Simulation summary

Compound, Symmetry, Method, Remark, Formation energy [eV/atom]
Ga6AlN2As5, Cm, DFT (PBEsol), -, -0.25
AgGaO4Zn2, Ama2, r2SCAN meta-GGA, -, -1.43
BiS4Tl2Y, P-1, r2SCAN meta-GGA, doubtful: it includes the strain energy of another functional's geometry, -0.93
PdSbSr, P6_3/mmc, PBEsol+SOC, doubtful: it includes the strain energy of another functional's geometry, -0.88